Simulation summary

Task: estimate the HSE result for Ca-site Ni in CaBi2O4 [C2/c, monoclinic] (8f lattice site located at 0.21, 0.21, 0.34).
Answer: trap level E_t − E_v (0/+) 0.86 eV and trap depth E_c − E_t (0/+) 2.81 eV

Task: estimate the HSE result for interstitial O in TiAs2O7 [C2/c].
Answer: trap level E_t − E_v (+/2+) 1.16 eV, trap depth E_c − E_t (+/2+) 3.42 eV, trap level E_t − E_v (0/+) 2.24 eV, trap depth E_c − E_t (0/+) 2.34 eV, trap level E_t − E_v (2-/0) 2.73 eV and trap depth E_c − E_t (2-/0) 1.85 eV

Q: What does HSE give for a vacancy on the S sublattice in CdAl4Sb4S [R3m, rhombohedral]?
A: The trap level E_t − E_v (0/2+) is 0.18 eV and the trap depth E_c − E_t (0/2+) is 1.16 eV.

Task: estimate the r²SCAN with HSE06 band edges result for a vacancy on the F sublattice in SrCuSF [P4/nmm, tetragonal].
Answer: trap level E_t − E_v (0/+) 2.03 eV and trap depth E_c − E_t (0/+) 0.84 eV